| formula | system | theory | remark | result |
|---|---|---|---|---|
| interstitial K in amorphous MgAl2O4 | net charge +1, Fermi energy at midgap, cell average over ground-state sites | r²SCAN+rVV10 on r²SCAN geometries | not checked against measurements; a learned potential made the glass | solution energy relative to bulk K -1.37 eV; E_sol vs. isolated K atom -2.29 eV |
| reaction Ni(tmeda)(C2H5)Cl* + H* → Ni(tmeda)Cl* + C2H6* on Al/Ni-terminated NiAl(110) | tmeda: tetramethylethylenediamine | harmonic transition-state theory on rev-vdW-DF2 | this method missed its lab check on barriers; further bonds break past the saddle | log10(kf/s⁻¹) at 200 °C, per site at unit coverages 4.9; log10(kf/s⁻¹) at 300 °C, per site at unit coverages 6.4; log10(kf/s⁻¹) at 400 °C, per site at unit coverages 7.5; 300 °C reverse rate constant per site at unit coverages, log10(k/s⁻¹) -7.7 |